DFT results

crystal, space group, system, method, E_strained − E_unstrained [meV/atom], "uniaxial stress (+ tensile, − compressive) [GPa]"
In₂Al₂NP₃, Pmm2, -1.5% axial strain in the [010] direction, r²SCAN, 1.995, -2.152